At the SevenNet-0 (machine-learned potential) level, Ta2Co2AlBi (I-42d) (remark: without LO-TO splitting) shows a top zone-centre optical mode of 282 cm^-1.
At the HSE06+D3 level, C6H4Br2S (P2_1/c) shows a calculated smallest direct gap of 3.648 eV.
At the HSE06 level, Mg3MnO4 (Cmmm) shows a conduction-band effective mass of 0.34 m_0.
According to PBEsol, Y2Pt10In3Ga (Amm2) has an electronic density of states near the Fermi level (within about 0.4 eV) of 0.291 states/eV per atom.
According to PET-MAD-S 1.6 (machine-learned potential), LaRu2GeSi (I4mm) has a stiffness matrix element C44 of 47.07 GPa, a Poisson's ratio from the Hill-averaged bulk and shear moduli of 0.296, an aggregate compressional wave velocity VP of 4.358 km/s, an aggregate shear-wave velocity VS of 2.347 km/s and a θD from elastic constants of 295.3 K.
At the r²SCAN level, Ti4NiGaN2 (P-6m2) (uniaxial strain ε = -1% along [1-100]) shows an atomic volume of 12.3 Å³/atom.
According to PBEsol, TiFeSn (P6_3/mmc) has an electronic density of states near the Fermi level (within about 0.2 eV) of 0.939 states/eV per atom.
According to r²SCAN, Sn2Si5C (I-4) has a length of lattice vector a of 5.483 Å, a length of lattice vector c of 10.56 Å, a theoretical density of 4.077 g/cm^3, an average nearest-neighbor distance ⟨dNN⟩ of 2.159 Å, a minimum distance from Si to its nearest neighbors of 1.944 Å and a longest Si–neighbour distance in the first coordination sphere of 2.355 Å.
According to B1WC, AgAuSnO2 (C2/c) has a calculated smallest direct gap of 1.791 eV.
At the HSE06 level, CaBi2O6 (P-31m) (-0.5% biaxial strain in the (10-10) plane) shows a conduction-band effective mass of 0.37 m_0.
At the mBEEF level, Nb2Co3NiSi6 (R3m) shows an electronic density of states near the Fermi level (within about 0.4 eV) of 0.356 states/eV per atom.
According to PBEsol, MoPt3Co2 (P-6m2) has an electronic density of states near the Fermi level (within about 0.2 eV) of 1.112 states/eV per atom, a spin polarization P close to the Fermi level of -30.60 % and a largest atomic spin magnetic moment of 1.865 μB.
According to rVV10, InB5N4P2 (P-6m2) has a minimum optical phonon frequency ω_min at the Γ point (imaginary modes negative) of -476.5 cm^-1.
At the r²SCAN level, Ge2SnTe4 (C2/m) (-1.6% (001) biaxial strain) shows an atomic volume of 29.9 Å³/atom.
At the PBEsol level, V4CrS4 (I4/m) shows a calculated bandgap of 0.00 eV.
According to r2SCAN+rVV10, SiCl4 (I-43m) (pressurized to 0.5 GPa) has a conduction-band effective mass of 0.72 m_0.